First-principles data

When Au2SiSe3 in Cmc21 is calculated with rVV10 (remark: doubtful: it relaxed to a cell whose proportions differ from the given one's by over 8%), the wavenumber of the lowest-lying optical phonon at the Brillouin zone centre (negative if imaginary) is 32.33 cm-1. When Ti3N4 in R-3m is calculated with DFT (PBEsol), the wavenumber of the lowest-lying optical phonon at the Brillouin zone centre (negative if imaginary) is -46.71 cm-1. We ran DFT (PBEsol) on VCuAl in P4/nmm and found that its wavenumber of the lowest-lying optical phonon at the Brillouin zone centre (negative if imaginary) is 139.7 cm-1. We ran DFT (PBEsol) on Ge1 Pd5 Sn1 in P4/mmm and found that its wavenumber of the lowest-lying optical phonon at the Brillouin zone centre (negative if imaginary) is 89.85 cm-1, its phonon-limited basal-plane resistivity at room temperature is 12.65 uOhm cm, its ρc (phonon-limited, 300 K) is 10.27 uOhm cm, its e-ph coupling constant is 0.113 and its 300 K electron mean free path is 26.40 nm. When Ga1 Mo2 Ni1 in F-43m is calculated with HSEsol, the wavenumber of the lowest-lying optical phonon at the Brillouin zone centre (negative if imaginary) is 156.1 cm-1. When LiNaMoSe4 in I-4 is calculated with DFT (LDA) (remark: doubtful: it relaxed to a cell whose proportions differ from the given one's by over 8%), the wavenumber of the lowest-lying optical phonon at the Brillouin zone centre (negative if imaginary) is -29.73 cm-1, the average high-frequency dielectric constant is 5.750 and the long-wavelength index of refraction (isotropic average) is 2.398. We ran DFT (PBEsol) on P3 S1 Sc4 in Cmmm and found that its wavenumber of the lowest-lying optical phonon at the Brillouin zone centre (negative if imaginary) is 147.8 cm-1. We ran hybrid DFT (HSE06) on Cd3Be2S4Se in R3m and found that its wavenumber of the lowest-lying optical phonon at the Brillouin zone centre (negative if imaginary) is 26.33 cm-1. We ran hybrid DFT (HSE06) on Co1 Fe1 Rh1 Si1 in F-43m (uniaxially strained by -2% along [001]) and found that its wavenumber of the lowest-lying optical phonon at the Brillouin zone centre (negative if imaginary) is 217.6 cm-1. When Sn1 Te2 Zn1 in P3m1 is calculated with DFT (LDA), the wavenumber of the lowest-lying optical phonon at the Brillouin zone centre (negative if imaginary) is 23.38 cm-1. We ran DFT (PBEsol) on Al4 Ga1 In1 N3 P3 in Cm (uniaxially strained by -1.5% along [100]) and found that its wavenumber of the lowest-lying optical phonon at the Brillouin zone centre (negative if imaginary) is 86.72 cm-1. When Ag3 Y2 in I4/mmm is calculated with DFT (r2SCAN), the wavenumber of the lowest-lying optical phonon at the Brillouin zone centre (negative if imaginary) is 77.74 cm-1, the phonon-limited basal-plane resistivity at room temperature is 23.94 uOhm cm, the ρc (phonon-limited, 300 K) is 26.32 uOhm cm, the e-ph coupling constant is 0.392 and the 300 K electron mean free path is 6.745 nm.